{"compound": "C in the Mo Σ17 (530)[001] symmetric tilt GB (bcc)", "system": "solute in its most stable interstitial site, area per solute 0.87 nm²", "method": "r²SCAN", "remark": "this method missed its lab check", "ΔE_seg from a bulk Mo interstitial site (negative = attractive) [eV]": -2.28}